DFT results

Within TASK on r²SCAN geometries, Zn2SnO4 (P4122) with Mo on 3.12% of the Zn sites (7.7×10²⁰ cm⁻³) (periodic array of neutral dopants, site beside 6 O, at the undoped r2SCAN lattice, no spin-orbit coupling) (remark: not checked against measurements) is found to have a calculated centroid of the majority-spin Mo d-derived in-gap level, measured from the valence band maximum of 1.78 eV, a calculated majority-spin in-gap Mo d level, bottom relative to E_VBM of 1.60 eV, a calculated E_top(Mo d, majority spin, in gap) − E_VBM of 1.91 eV, an electron filling of the spin-majority Mo d-derived gap level of 100 % and a Mo weight of the majority-spin Mo d level in the band gap of 78 %.